Simulation summary

According to DFT-r2SCAN, orthorhombic TiNiB2 (space group #63) has a magnetic moment of 0.0 μ_B/atom. At the G₀W₀@r2SCAN level, Ga2S3 (space group R-3m) shows a calculated G0W0 band gap of 1.15 eV. As measured, Ga2S3 (Cc) has a band gap of 3.2 eV.